crystal & space group & method & remark & calculated smallest direct gap [eV] \\
\hline
Hg2InAlCl4 & Cm & DFT (PBEsol) & doubtful & 1.205 \\